Sn2GeSi3N8 [Pm, #6], biaxially strained by -2% in the (001) plane by GGA-PBEsol (remark: doubtful) => harmonic average of the effective mass of holes over crystal directions 2.661 mₑ
Ni2NCl [P4_2, #77] by GGA-PBE => atomic volume 14.5 Å³ per atom
NbWCN [Fdd2] by LDA => calculated bandgap energy 0.00 eV
Ru2PtIrSi4 [Pm, #6] by MACE-MPA-0 (machine-learned potential) => atomic volume 14.3 Å³ per atom